First-principles data

Formula; Space group; Functional; Largest spin moment on one atom [μB]
FeNbO4; Cmmm; GGA-PBEsol; 3.865